DFT results

When LiSr<sub>2</sub>Rh (Fm-3m) is calculated with r²SCAN, the volume per atom is 27 Å³ per atom.
When LuZrOsCu (P4/nmm) is calculated with r²SCAN, the calculated band gap is 0.0 eV.